RaIrPtSe2O4 (C2) was studied in mBEEF (remark: doubtful: it includes the strain energy of another functional's geometry), where its mixing energy relative to RaIrPtO6 and RaIrPtSe6 in the P312 structure equals 137.0 meV per atom.